Calculated properties

HSE06 run on rhodium platinum germanide RhPtGe2 (Pmn2_1, #31), (1 0 0) face, 9.1 Å thick layer finished: calculated band gap Eg = 0.00 eV
r²SCAN run on Co3Ge2 (C2/m) finished: DOS near EF (about ±0.4 eV) = 0.489 states/eV per atom
LDA run on Cd4ZnS4Se (R3m), (11-20) surface, 6.1 Å film finished: EA = 4.31 eV
MS0 run on palladium selenite (PdSeO3) (C2/m, #12), nanosheet, 3-layer slab finished: EA = 4.25 eV
r²SCAN+D3(BJ) run on Ti2PdCu2Zn2 intermetallic (R-3m, #166) finished: DOS near EF (about ±0.4 eV) = 0.457 states/eV per atom, spin polarisation near the Fermi level = 1.57 %, highest spin magnetic moment among all atomic sites = 0.482 Bohr magnetons
HSE06 run on magnesium mercury telluride MgHg2Te3 (Imm2, #44), (0 1 0) face, 13.8 Å thick layer finished: ionization energy = 5.75 eV
HSEsol run on hafnium disulfide (HfS2) (R-3m, #166), nanosheet, 1-layer finished: EA = 4.99 eV
PET-OMAD-S (machine-learned potential) run on ordered Ta0.75Nb1.25N3 (Pm, #6) finished: Debye temperature derived from elastic moduli = 621.5 K